formula & symmetry & case & functional & remark & calculated energy gap [eV] & lab value \\
\hline
WMn$_2$Pt & P4/mmm & -0.8% axial strain in the [110] direction & PBEsol+SOC & - & 0.00 & - \\
Mg2SO & Cmmm & - & DFT-HSE06 & - & 3.33 & - \\
Ta$_3$Mo & P4/nmm & - & r2SCAN+SOC & - & 0.00 & - \\
PtBiTe & Pmn21 & +2.4% uniaxial strain along [001] & DFT-r2SCAN & - & 0.00 & unstrained PtBiTe (pyrite type): band gap = 0 eV (a metal, no gap) \\
AgZn$_2$GaS$_4$ & I-42m & - & DFT-HSE06 & - & 2.69 & - \\
Cd3Ga2 & P-3m1 & on the lattice of Ag3Ga2 & WC & - & 0.00 & - \\
Sr4Ir4AlCdSi2 & I4mm & - & DFT-HSE06 & - & 0.00 & - \\
Ni$_3$In$_2$Bi & P6/mmm & - & DFT (LDA) & - & 0.00 & - \\
Cu$_3$NbS$_3$Se & R3m & - & GW (G0W0 from r2SCAN) & - & 2.47 & - \\
ordered Cd$_{0.5}$Mg$_{0.5}$S$_{0.5}$Se$_{0.5}$ & R3m & - & DFT-r2SCAN & - & 1.73 & - \\
NaK$_3$TiS$_4$ & P-43m & - & GW (G0W0 from HSE06) & - & 4.00 & - \\
Sr$_2$CdO$_3$ & I4/mmm & - & DFT (LDA) & - & 1.57 & - \\
KLuSe$_2$ & P-3m1 & (10-10) plane strained biaxially by +2% & r2SCAN+D3(BJ)-ATM+SOC & - & 2.24 & - \\
Cs$_2$KRuH$_6$ & Fm-3m & - & DFT-HSE06 & doubtful: the run may have ended in a false, metastable or unconverged electronic or spin state & 0.00 & - \\
ordered Cd$_{0.5}$Hg$_{0.25}$Zn$_{0.25}$S & P-4m2 & at the lattice parameters of Cd$_2$HgZnSe$_4$ & DD-r2SCANH & - & 1.69 & - \\
ordered Sc$_{0.5}$Al$_{0.5}$N & R3m & biaxially strained by +3% in the (0001) plane, cell otherwise fixed & DD-RSH-CAM & - & 4.39 & - \\
PbSn$_5$Se$_6$ & C2/m & +1.2% shear deformation between [001] and [010] & DFT-PBEsol & - & 0.00 & - \\
ScBiO3 & Cc & - & MGGAC & - & 3.17 & - \\
TiSn3Se8 & P2/m & +1.2% uniaxial strain along [100] & TASK & - & 0.00 & - \\
Zr$_2$Pt$_2$GeC & R3m & - & HLE17 & - & 0.33 & - \\
RbBrF$_2$ & R-3m & - & r2SCANh & - & 4.37 & - \\
Ru5NiAl6 & P4/mmm & - & DFT-r2SCAN & - & 0.00 & - \\
InRhF6 & R-3 & - & PBEsol+DMFT & - & 3.20 & - \\
Ba2Bi2O2Te3 & C2/m & - & DFT-HSE06 & - & 1.69 & - \\